Formula & Space group & System & Functional & Remark & Result \\
\hline
Ag3RhF6 & C2/m & (100) surface, ending in F over Ag, from the bulk band edges & r2SCAN meta-GGA & - & ionization energy 6.29 eV \\
monoclinic HfZrO4 & Pc & Ga_Hf, an ordered alloy & HSE06 hybrid DFT & some electrons of Ga_Hf(-3) may be the host's own; the host may rearrange around Ga_Hf(-3) & E(-/3-) - E_VBM 5.30 eV; E_CBM - E(-/3-) 0.28 eV \\
hafnon (HfSiO4) & - & (F_O–Ti_Hf) defect complex & PBE0 & some electrons of F_O–Ti_Hf(-4) may be the host's own & E(3-/4-) - E_VBM 7.55 eV \\
Ba5Al5Sn & P-6m2 & (0001) surface, ending in Ba over BaAl & r2SCAN meta-GGA & - & work function 2.21 eV \\